Simulation summary

When molybdenum niobium nitride (MoNb₂N₃) in Cm, No. 8 is calculated with PET-OMAD-S (machine-learned potential), the Voigt–Reuss–Hill shear modulus is 180.3 GPa, the Hill-averaged Young's modulus is 453.4 GPa, the Poisson's ratio (Voigt–Reuss–Hill average) is 0.257, the polycrystalline longitudinal sound velocity is 8.000 km s⁻¹, the v_t (polycrystal) is 4.574 km s⁻¹ and the elastic-constant Debye temperature T_D is 693.3 K.
When MgO₂ (magnesium peroxide) in Pa3̄, No. 205 is calculated with PET-OMAD-S (machine-learned potential), the Voigt–Reuss–Hill shear modulus is 84.25 GPa, the Hill-averaged Young's modulus is 208.2 GPa, the C11 is 241.4 GPa, the C12 is 76.36 GPa, the C44 is 85.42 GPa and the Poisson's ratio (Voigt–Reuss–Hill average) is 0.236.
When zirconium silver arsenide (Zr₂AgAs₄) in P4̄m2, No. 115 is calculated with PET-OMat-S (machine-learned potential), the Voigt–Reuss–Hill shear modulus is 40.86 GPa, the Hill-averaged Young's modulus is 106.6 GPa, the C11 is 157.1 GPa, the C12 is 84.11 GPa, the C13 is 61.09 GPa and the C33 is 112.6 GPa.
We ran SevenNet-0 (machine-learned potential) on Al3PO7 in R3m and found that its Voigt–Reuss–Hill shear modulus is 78.82 GPa, its Hill-averaged Young's modulus is 203.8 GPa, its C11 is 266.9 GPa, its C12 is 108.1 GPa, its C13 is 106.3 GPa and its C33 is 300.3 GPa.
We ran DFT-PBEsol on TiTa₂Mo₅ intermetallic in I4/mmm, No. 139 and found that its Voigt–Reuss–Hill shear modulus is 79.21 GPa, its Hill-averaged Young's modulus is 214.0 GPa, its C11 is 390.7 GPa, its C12 is 162.3 GPa, its C13 is 164.8 GPa and its C33 is 389.1 GPa.
When Ru₅Cu intermetallic in P6̄2m, No. 189 is calculated with PET-MAD-S 1.6 (machine-learned potential), the Voigt–Reuss–Hill shear modulus is 132.6 GPa, the Hill-averaged Young's modulus is 341.4 GPa, the C11 is 454.1 GPa, the C12 is 197.3 GPa, the C13 is 144.3 GPa and the C33 is 524.9 GPa.
When NiAgAl₂ intermetallic in R3m, No. 160 is calculated with PET-OMat-S (machine-learned potential), the Voigt–Reuss–Hill shear modulus is 39.26 GPa, the Hill-averaged Young's modulus is 104.6 GPa, the C11 is 146.9 GPa, the C12 is 85.75 GPa, the C13 is 69.28 GPa and the C33 is 196.4 GPa.
We ran MACE-MPA-0 (machine-learned potential) on PtZn₃ intermetallic in P6̄m2, No. 187 and found that its Voigt–Reuss–Hill shear modulus is 35.11 GPa, its Hill-averaged Young's modulus is 93.46 GPa, its C11 is 129.1 GPa, its C12 is 61.63 GPa, its C13 is 73.22 GPa and its C33 is 164.2 GPa.